Calculated properties

HSE06 predicts that a neutral As vacancy in Hf6CuAs2 in P31m (27-atom cell) has a density of states within about 0.4 eV of the Fermi level of 0.571 states/eV per atom.